(001) Sn$_4$AgSb$_5$ surface (space group I4/mmm), 15.0 Å thick | DFT-PBEsol | surface energy γ: 0.31 J m⁻²
(100) Al$_3$V$_5$ surface (space group I4/mmm), 3.7 Å thick | PET-OMAD-S (machine-learned potential) | surface energy γ: 1.98 J m⁻²
(110) Ga$_2$SiS surface (space group I$\bar{4}$2d), 5.9 Å thick | HISS (remark: doubtful: it includes the strain energy of another functional's geometry) | surface energy γ: 0.86 J m⁻²
(110) ZnZr$_3$N surface (space group Cmcm), 12.7 Å thick | vdW-DF-cx (remark: doubtful: it includes the strain energy of another functional's geometry) | surface energy γ: 2.52 J m⁻²
(001) AuMg$_2$Ba surface (space group Cmcm), 4.2 Å thick | DFT (r2SCAN) | surface energy γ: 0.70 J m⁻²
(100) Bi$_5$Ba surface (space group Immm), 5.1 Å thick | r2SCAN+SOC (remark: doubtful: it includes the strain energy of another functional's geometry) | surface energy γ: 0.18 J m⁻²
(100) La$_2$Mg$_5$Ca surface (space group I4/mmm), 7.4 Å thick | DFT-PBEsol | surface energy γ: 0.77 J m⁻²
(11$\bar{2}$0) Pd$_6$Ca$_8$Sr surface (space group R$\bar{3}$), 8.6 Å thick | PET-OMat-S (machine-learned potential) | surface energy γ: 0.64 J m⁻²
(001) VIn$_2$O$_5$ surface (space group Cmcm), 5.1 Å thick | SevenNet-0 (machine-learned potential) | surface energy γ: 0.85 J m⁻²
(11$\bar{2}$0) CoIr$_3$ surface (space group P$\bar{6}$m2), 4.0 Å thick | MACE-MPA-0 (machine-learned potential) | surface energy γ: 2.61 J m⁻²
(010) ZnCd$_3$Se$_3$Te surface (space group Cm), 10.7 Å thick | DFT (r2SCAN) | surface energy γ: 0.27 J m⁻²
(001) HT-PtTiGe surface (space group Pnma), 7.5 Å thick | MACE-MPA-0 (machine-learned potential) | surface energy γ: 1.75 J m⁻²
(100) NbYAsO surface (space group P4/nmm), 5.9 Å thick | DFT (r2SCAN) | surface energy γ: 1.69 J m⁻²
(110) Ta$_3$HfSi$_2$ surface (space group Fmm2), 6.6 Å thick | HISS+SOC (remark: doubtful: it includes the strain energy of another functional's geometry) | surface energy γ: 2.85 J m⁻²
Ba5ZnIn2 (space group Pbam), (010) surface, 7.1 Å film | SevenNet-0 (machine-learned potential) | surface energy γ: 0.07 J m⁻²
(100) wurtzite-derived Mg$_2$SbN$_3$ surface, 10.3 Å thick | hybrid DFT (HSE06) | surface energy γ: 1.34 J m⁻²
(001) MoCs$_2$O$_2$S$_2$ surface (space group C2/c), 8.7 Å thick | optB86b-vdW+U (remark: doubtful: it includes the strain energy of another functional's geometry) | surface energy γ: 0.23 J m⁻²
(110) Sn$_2$Au$_2$PdSb$_2$ surface (space group C2/m), 11.8 Å thick | r2SCAN+SOC (remark: doubtful: it includes the strain energy of another functional's geometry) | surface energy γ: 0.67 J m⁻²
U3Si (space group I4/mcm), (101) surface, 7.3 Å film | HSE03 (remark: doubtful: it includes the strain energy of another functional's geometry) | surface energy γ: 1.84 J m⁻²
(110) InPd$_2$Mg$_3$ surface (space group P4/mmm), 8.7 Å thick | DFT-PBEsol | surface energy γ: 1.09 J m⁻²
Ag7Cu2 (space group P-1), (100) surface, 14.4 Å film | HISS (remark: doubtful: it includes the strain energy of another functional's geometry) | surface energy γ: 1.04 J m⁻²
(11$\bar{2}$0) ZnBeTe$_2$ surface (space group P3m1), 6.2 Å thick | HSE12s (remark: doubtful: it includes the strain energy of another functional's geometry) | surface energy γ: 0.29 J m⁻²
(001) ZnZr$_2$N surface (space group Cmcm), 4.4 Å thick | HISS (remark: doubtful: it includes the strain energy of another functional's geometry) | surface energy γ: 1.71 J m⁻²
(110) MgCaSrP$_2$ surface (space group Cmc2$_1$), 8.2 Å thick | DFT-PBEsol | surface energy γ: 1.12 J m⁻²